formula, space group, functional, remark, result
BaLa2CrO5, "Immm, #71", r²SCAN+U shifted to the HSE06 gap, -, computed blueshift of the absorption onset from the bandgap 0.18 eV; lowest photon energy with direct absorption coefficient α_dir ≥ 10 μm⁻¹ 4.93 eV; coefficient of direct absorption for 589 nm light 1.9 per μm; ideal PCE at 0.5 μm absorber thickness (direct transitions only) 21.6 %
Rb2TaOF5, "I4mm, #107", DFT (r2SCAN), -, E_above_hull 46 meV/atom; atomization energy per atom 5.15 eV per atom; mass per unit volume 4.52 g/cm³; formation energy per atom including spin-orbit coupling -3.294 eV per atom
PaMoO5, "C2/c, #15", hybrid DFT (HSE06), -, computed energy band gap 1.32 eV
Zr4InC3, "P6_3/mmc, #194", DFT (r2SCAN), -, "carbon 2p band centre (filled states only, Fermi level at zero) -2.99 eV"
Y3MgNi, "P2_1/m, #11", DFT (r2SCAN), -, Ni–Ni nearest-neighbor distance 2.56 angstrom; Y–Ni nearest-neighbor distance 2.67 angstrom; Mg–Mg nearest-neighbor distance 3.21 angstrom
Sn(NH3)2F4, "P2_1/c, #14", r²SCAN+rVV10, -, band-gap shift per unit pressure 13.8 meV/GPa; computed band gap volume deformation potential -0.31 eV; computed change in the smallest direct energy gap per unit volumetric strain -0.31 eV; K 22.2 GPa
HfTiTe3, P21/m, r²SCAN+rVV10, -, size of the Ti NMR quadrupolar coupling C_Q 16.8 MHz; position of the highest-frequency peak in the titanium NQR spectrum 3.53 MHz
Sc4Mo2Si3C3, "C2/c, #15", DFT (r2SCAN), -, atomic volume 14.6 Å^3/atom
LiTlF4, I41/a, DFT (r2SCAN), -, CBM effective mass 0.58 m_e
Mg6Au2Al, "Immm, #71", DFT (r2SCAN), -, computed E_g (with SOC) 0.00 eV
Ba9Sr4Ca2, P-3m1, DFT (r2SCAN), "metallic, and in good metals electrons carry most of the heat", bulk/shear modulus ratio 1.82; longitudinal sound velocity 2.41 km s⁻¹; v_t 1.36 km s⁻¹; v_m 1.51 km s⁻¹; T_Debye 114 K; lower limit of lattice thermal conductivity 0.18 W/mK
Pd5PbSb, P4/mmm, DFT (r2SCAN), -, reflectivity (450 nm) 53 %; reflectivity (550 nm) 63 %; reflectivity (633 nm) 68 %; reflectivity (650 nm) 68 %